Calculated properties

Q: What does HSE12s give for MgScAu2 in Fm-3m?
A: The density of states within about 0.2 eV of the Fermi level is 0.418 states/eV per atom and the mean Fermi velocity is 8.934 10⁵ m/s.

Q: What does r²SCAN+rVV10 give for the (010) surface of NbRu3Ni2Al4 in Amm2 (8.4 Å film)?
A: The density of states within about 0.2 eV of the Fermi level is 0.494 states/eV per atom.

Q: What does WC give for the (101) surface of FeCo4 in I4/m (7.6 Å film)?
A: The density of states within about 0.2 eV of the Fermi level is 1.375 states/eV per atom, the spin polarisation near the Fermi level is -76.88 % and the largest spin moment on one atom is 2.886 μB.

Task: estimate the SG4 result for the (10-11) face of Cu8Ag in R-3 (7.6 Å film).
Answer: density of states within about 0.2 eV of the Fermi level 0.336 states/eV per atom

Q: What does DFT-r2SCAN give for the (100) surface of MnNi3 in I4/mmm (3.5 Å film)?
A: The density of states within about 0.2 eV of the Fermi level is 0.943 states/eV per atom, the spin polarisation near the Fermi level is -73.69 % and the largest spin moment on one atom is 4.143 μB.

Q: What does DFT-PBEsol give for the (11-20) face of BiSnIn in P3m1 (6.8 Å film) (remark: doubtful)?
A: The density of states within about 0.2 eV of the Fermi level is 0.379 states/eV per atom.

Q: What does DFT-PBEsol give for the (10-11) face of Ga3Ba in P6_3/mmc (3.6 Å film)?
A: The density of states within about 0.2 eV of the Fermi level is 0.512 states/eV per atom.

Q: What does DFT-HSE06 give for the (100) surface of Zr2TiRuN4 in P21/m (10.2 Å film)?
A: The density of states within about 0.2 eV of the Fermi level is 0.200 states/eV per atom.

Q: What does DFT-PBEsol give for the (001) face of PtNi in I4_1/amd (5.7 Å film)?
A: The density of states within about 0.2 eV of the Fermi level is 1.864 states/eV per atom, the spin polarisation near the Fermi level is -30.43 %, the largest spin moment on one atom is 0.728 μB and the orbital moment of the most magnetic element is 0.021 μB.

Task: estimate the DFT-r2SCAN result for the (001) surface of LaAu in Pnma (5.9 Å film).
Answer: density of states within about 0.2 eV of the Fermi level 1.359 states/eV per atom

Task: estimate the BLYP result for the (11-20) face of NiIr3 in P-6m2 (4.0 Å film).
Answer: density of states within about 0.2 eV of the Fermi level 1.885 states/eV per atom

Task: estimate the DFT-PBEsol result for the (10-11) face of PtRu in R-3m (9.3 Å film).
Answer: density of states within about 0.2 eV of the Fermi level 1.124 states/eV per atom

Q: What does DFT-r2SCAN give for the (110) face of ZnNi2Sc in P4/mmm (6.6 Å film) (remark: doubtful)?
A: The density of states within about 0.2 eV of the Fermi level is 0.409 states/eV per atom.

Q: What does DFT (LDA) give for the (110) face of GaCuY2 in Fm-3m (4.9 Å film)?
A: The density of states within about 0.2 eV of the Fermi level is 0.969 states/eV per atom.

Task: estimate the DFT-r2SCAN result for the (110) face of SnRuMnTi in F-43m (6.5 Å film) (remark: doubtful).
Answer: density of states within about 0.2 eV of the Fermi level 0.653 states/eV per atom, spin polarisation near the Fermi level -20.80 % and largest spin moment on one atom 3.832 μB

Task: estimate the v2-sregTM result for a (100) film of Pt4La4Sr (about 10 Å thick (on the ordered crystal's own axes)).
Answer: density of states within about 0.2 eV of the Fermi level 0.638 states/eV per atom